crystal	case	theory	remark	¹⁷O quadrupolar coupling constant C_Q [MHz]
amorphous InGaZnO4	O atom (bonded to 1 In and 3 Zn; to 1 In and 2 Zn without the defect; 2.38 Å from the defect) at an O vacancy holding two H (charge 0; as two H on metals; the missing O was bonded to 1 In, 1 Ga and 1 Zn; nearest metals Ga at 1.8 Å, Zn at 2.2 Å, In at 2.3 Å, Zn at 2.8 Å and Ga at 3.6 Å)	HSE06 on r2SCAN geometries	such values missed their lab check; a learned potential made the glass; includes a lasting rearrangement of the glass	-3.72